1. Y₂FePt₃Si₄ [C222], point defect In_Si (site 1 of 3), on 1 of 12 sublattice sites: HSE06 hybrid DFT substitution energy E_sub 1.14 eV
2. TaCr₂ [Fd-3m], point defect Sc_Ta, on 1 of 8 sublattice sites: DFT-LDA (remark: doubtful: it includes the strain energy of another functional's geometry) substitution energy E_sub 0.34 eV
3. Nb₂AsP [P1], point defect Mo_Nb (site 1 of 4), on 1 of 12 sublattice sites: r2SCAN+rVV10 (remark: doubtful: it includes the strain energy of another functional's geometry) substitution energy E_sub 1.02 eV
4. BiSb3S6 [P21/m], Zn substituting for Sb (site 1 of 3), 1 in 12: r2SCAN meta-GGA substitution energy E_sub -0.12 eV